DFT results

With r²SCAN, we obtain for ScRuN [P4/mmm, no. 123] a volume of 12.3 Å³ per atom.

Calculations on ScZnCH [R-3m] with r²SCAN yield a magnetic moment of 0.00 μB per atom.